- quartz (silica) (No. 152), neutral oxygen-site vacancy (V_O), 27-atom cell, O-rich: DFT (PBEsol) defect formation energy 5.40 eV
- magnesium telluride (No. 36), neutral tellurium-site vacancy (V_Te), under +1.5% of biaxial strain in the (10-10) plane, 32-atom cell, Mg-rich: DFT (PBE) defect formation energy 1.93 eV
- Al2 Cd1 (No. 139), neutral aluminum antisite on the cadmium site (Al_Cd), 27-atom cell, Cd-rich: PET-MAD-S 1.6 (machine-learned potential) defect formation energy -0.27 eV
- germanium (No. 141), neutral interstitial fluorine atom (Fᵢ), under +1% of biaxial strain in the (001) plane, 32-atom cell, from the pure elements: SevenNet-0 (machine-learned potential) defect formation energy -1.68 eV
- Hf1 N6 Ti4 Zr1 (No. 2), neutral titanium-site vacancy (V_Ti) (site 1 of 2), 24-atom cell, from the pure elements: r2SCAN+D3(BJ)-ATM (remark: doubtful: it includes the strain energy of another functional's geometry) defect formation energy 3.45 eV
- N2 Nb1 V1 (No. 174), neutral niobium antisite on the vanadium site (Nb_V) (site 2 of 3), 36-atom cell, from the pure elements: r2SCAN+D3(BJ)-ATM defect formation energy 0.06 eV
- tungstenite (tungsten disulfide) (No. 194), neutral tungsten antisite on the sulfur site (W_S), 24-atom cell, W-rich: r2SCAN meta-GGA (remark: doubtful: it includes the strain energy of another functional's geometry) defect formation energy 5.11 eV
- Sn3S5Se (P3m1), neutral Se-on-S antisite (site 1 of 5), 36-atom cell, from the pure elements: r2SCAN+D3(BJ) (remark: doubtful: it includes the strain energy of another functional's geometry) defect formation energy 0.26 eV